Computed values

Crystal	Space group	Case	Theory	Remark	Result
orthorhombic FeRuB2	Imm2	-	HSE06	-	density of states within about 0.2 eV of the Fermi level 0.272 states/eV per atom; mean Fermi velocity 4.674 10⁵ m/s
SrAg4Sb2	R-3m	+3% uniaxial strain along [11-20], other dimensions held	HSE06	-	density of states within about 0.2 eV of the Fermi level 0.074 states/eV per atom; energy relative to the unstrained cell 6.838 meV/atom; uniaxial stress, positive in tension 2.902 GPa
trigonal CsIrSe2	P-3m1	on the lattice of CsIrS2	r2SCAN	without LO-TO splitting	top optical phonon 243 cm-1
cubic LiAg3HfSe4	P-43m	-	PBEsol	-	static permittivity 9